Simulation summary

With LDA, we obtain for Be4IrAl (F-43m) a hole mass (harmonic mean over directions) of 0.301 m_e.